HSE06@PBE gives RbAsH₂ (Imm2, orthorhombic) a calculated Eg^dir of 2.334 eV.
BEEF-vdW gives ZnHfAs2 (R-3m) an atomic volume of 20.4 Å3/atom.